DFT results

We ran r²SCAN+rVV10 on In2MoS2 (space group No. 156) (wavelength: 633, thickness: 10) and found that its b* (yellowness/blueness) is -1, its CIELAB chroma is 13, its solar absorptance αs (flat surface) is 29 %, its T_vis (daylight, 10 nm thick film) is 40 %, its width of the photon-energy range with indefinite permittivity is 0.32 eV and its polarization contrast in reflectance at 633 nm is 5 points.